{"compound": "a shorted capacitor of polar (Pca21) HfO2 (111) between Ru(0001) electrodes", "system": "6 cation planes thick, hcp Ru strained to fit the film, abrupt single-domain model, polarization counted from cubic fluorite, with 1/2 O removed and 1/2 N added for each outermost cation at its top interface, polarized toward the top interface, at the interface that the polarization points toward", "method": "r²SCAN+rVV10", "remark": "not checked against measurements", "number of contacts per unit area between film N and electrode Ru atoms [per nm²]": 13.4, "minimum distance between N in the film and Ru in the electrode [Å]": 2.05, "average N(film)–Ru(electrode) bond length [Å]": 2.08, "number of contacts per unit area between film O and electrode Ru atoms [per nm²]": 2.2, "minimum distance between O in the film and Ru in the electrode [Å]": 2.15, "average O(film)–Ru(electrode) bond length [Å]": 2.15}